At the ωB97M-V//r2SCAN+rVV10 level, the reaction O-SiHCl2* + O3 → O-SiCl2(OOOH)* (oxidant's insertion; following O-H* + SiHCl3 → O-SiHCl2* + HCl; the grafted Si is bonded to one O of the surface) on α-cristobalite SiO2(101) with 4.9 single silanols per nm² (1.63 nm² cell) (remark: not checked against measurements) shows an adsorption energy of the reactant before it reacts (negative values mean binding) of -0.26 eV, a reaction energy relative to the separated reactants of -3.79 eV and an E(product, best site found) − E(separated reactants) of -4.09 eV.